Simulation summary

Fm-3m Na2S(111) on F-43m GaAs(100), fit 4; r2SCAN+rVV10; ideal work of separation (W$_{sep}$) 0.558 J m⁻²; closest atomic contact across the interface 2.26 angstrom; interface dipole (ID) -1.72 eV
P-3m1 SiTe2(0001) on Im-3m Mo(111), fit 2; r2SCAN+rVV10; ideal work of separation (W$_{sep}$) 2.53 J m⁻²; closest atomic contact across the interface 2.53 angstrom; ΔΦ (SiTe$_2$ relative to Mo) 1.25 eV
cubic copper (100) grown on tetragonal calcium tungstate (001); r2SCAN+rVV10 (remark: this method failed a lab check: work of separation); ideal work of separation (W$_{sep}$) 0.721 J m⁻²
R-3m NaHoS2(10-14) on I222 Ag2BaSnSe4(100), fit 2; r2SCAN+rVV10; ideal work of separation (W$_{sep}$) 0.369 J m⁻²; closest atomic contact across the interface 2.93 angstrom; interface dipole (ID) -0.496 eV
orthorhombic palladium monogermanide (111) grown on orthorhombic SrSn (010); r2SCAN+rVV10; ideal work of separation (W$_{sep}$) 1.52 J m⁻²; closest atomic contact across the interface 2.64 angstrom; ΔΦ (PdGe relative to SrSn) 2.43 eV
trigonal tin diselenide (0001) grown on tetragonal BaCu$_2$O$_2$ (112); r2SCAN+rVV10; ideal work of separation (W$_{sep}$) 0.586 J m⁻²; closest atomic contact across the interface 2.37 angstrom; interface dipole (ID) 0.720 eV
I41/amd Sn(100) on Fm-3m ThGe(100), fit 2; r2SCAN+rVV10; ideal work of separation (W$_{sep}$) 1.40 J m⁻²; closest atomic contact across the interface 2.82 angstrom; ΔΦ (Sn relative to ThGe) 0.314 eV
hexagonal palladium monotelluride (10$\bar{1}$0) grown on monoclinic Nb$_2$Se (001); r2SCAN+rVV10; ideal work of separation (W$_{sep}$) 0.885 J m⁻²; closest atomic contact across the interface 2.88 angstrom; ΔΦ (PdTe relative to Nb$_2$Se) 1.32 eV
orthorhombic strontium indate (001) grown on gallium selenide (0001) (P6$_3$/mmc), coincidence cell 2; r2SCAN+rVV10; ideal work of separation (W$_{sep}$) 0.442 J m⁻²; closest atomic contact across the interface 3.01 angstrom; interface dipole (ID) 0.0707 eV
orthorhombic copper diselenide (010) grown on tetragonal RbAgO (101); r2SCAN+rVV10 (remark: this method failed a lab check: work of separation); ideal work of separation (W$_{sep}$) 0.378 J m⁻²
cubic MgPd (110) grown on monoclinic copper germanium sulfide (010); r2SCAN+rVV10 (remark: this method failed a lab check: work of separation); ideal work of separation (W$_{sep}$) 1.57 J m⁻²
orthorhombic silver sulfate (011) grown on tetragonal tin dioxide (100); r2SCAN+rVV10; ideal work of separation (W$_{sep}$) 0.823 J m⁻²; closest atomic contact across the interface 2.12 angstrom; interface dipole (ID) -1.00 eV